DFT results

Pb10SSe8Te [P-1] | GGA-PBEsol | excess enthalpy over a mechanical mixture of C2/m Pb5SSe4 and C2/m Pb5TeSe4 3.763 meV/atom